formula, symmetry, case, observed, theory, remark, result
LiPbBr3, P21/m, "Ga substituting for Pb, 1 in 6", -, DD-r2SCANH, -, calculated gap between the highest occupied and lowest unoccupied levels 2.349 eV; cell spin magnetic moment 1 μB; largest local magnetic moment (spin contribution) 0.413 μB
HfTa3C2, "P6_3/mmc, #194", "neutral C vacancy, 48-atom simulation cell", -, optPBE-vdW, -, density of states within about 0.4 eV of the Fermi energy 0.622 states/eV per atom
Sc4Ga3Ge, "Pmm2, #25", "Sn-for-Ga substitution (site 1 of 3), substituted fraction x = 1/12", -, hybrid DFT (HSE06), -, density of states within about 0.4 eV of the Fermi energy 0.541 states/eV per atom
coesite (silicon dioxide), "C2/c, #15", -, SiO2 (phase not stated): band gap = 8.6 eV (bulk), DFT (LDA), -, calculated largest spacing between adjacent energy levels near the Fermi level 5.665 eV; calculated gap between the highest occupied and lowest unoccupied levels 5.665 eV
SnAsSe3, "R3m, #160", -, -, DFT (LDA), -, density of states within about 0.2 eV of the Fermi energy 0.502 states/eV per atom
Pt5S5Se4Te, "P3m1, #156", -, -, r2SCAN+rVV10, -, density of states within about 0.4 eV of the Fermi energy 0.231 states/eV per atom
SrLaAuGe, "F-43m, #216", "(110)-oriented surface, film thickness 7.9 Å", -, WC, -, density of states within about 0.2 eV of the Fermi energy 0.266 states/eV per atom
In5Al2Sb7, "Imm2, #44", -, -, hybrid DFT (HSE06), -, calculated largest spacing between adjacent energy levels near the Fermi level 0.743 eV; calculated gap between the highest occupied and lowest unoccupied levels 0.743 eV
Ca2Cu2Sn, "C2/c, #15", -, -, OFR2, doubtful: it includes the strain energy of another functional's geometry, ΔEf -0.37 eV atom⁻¹
ZrNiCuAl, "F-43m, #216", -, -, PET-OMat-S (machine-learned potential), -, frequency of the lowest Γ-point optical mode (negative values denote imaginary frequencies) 120.9 cm⁻¹
Y2CF2, -, "(11-20)-oriented slab, ca. 7 Å thick, in the ordered crystal's own setting, outermost Y sites occupied by Bi", -, N12, -, electron affinity (EA) 2.53 eV
ZrSc2Sn, "P4/mmm, #123", -, -, PET-MAD-S 1.6 (machine-learned potential), -, B0 74 GPa
copper(I) dicyanamide (CuC2N3), "Cmcm, #63", "Sn-for-Cu substitution, substituted fraction x = 1/6", -, r2SCAN+D3(BJ)-ATM, doubtful: the cell isn't fully relaxed, calculated largest spacing between adjacent energy levels near the Fermi level 0.725 eV; calculated gap between the highest occupied and lowest unoccupied levels 0.000 eV
Au2Ag, "I4/mmm, #139", "(001)-oriented surface, film thickness 6.1 Å", -, PBEsol+D3, -, WF 4.83 eV
In2Ga2AlAs5, "I-4m2, #119", "(100)-oriented surface, film thickness 8.2 Å", -, DFT (r2SCAN), -, electron affinity (EA) 3.92 eV
Mg2Ti3AlS8, "R-3m, #166", "neutral Ti vacancy, 28-atom simulation cell", -, TM, -, density of states within about 0.4 eV of the Fermi energy 0.339 states/eV per atom; electron spin polarization in an energy window around EF 48.84 %; cell spin magnetic moment 1.964 μB; largest local magnetic moment (spin contribution) 0.551 μB